According to r2SCAN meta-GGA, Y5Si2Sb2 (Cmce) has a density of 5.26 g/cm³, an energy above competing phases of -8 meV/atom, a cohesive energy of 4.97 eV/atom and a states at Fermi level of 0.69 per eV per atom.
At the MPB, on r2SCAN with the gap of HSE06 level, InGaAl5Sb5As2 (P1) shows a least pitch of two waveguides at 1310 nm of 901 nm.
At the r2SCAN meta-GGA level, K4RuGe (P4/nmm) shows a net moment of 0.0 μB/atom.
According to r2SCAN meta-GGA, the (10-10) surface of Ta2V3Si (P63/mmc) has a surface energy of 2.6 J/m2.